DFT results

At the PBEsol level, a two-dimensional structure of W2S3Se (-1% in-plane uniaxial strain perpendicular to the shortest lattice vector) (remark: doubtful) shows an electron affinity of 3.50 eV.
According to PBEsol, a two-dimensional structure of Sn3Se4S2 has an electron affinity of 5.21 eV.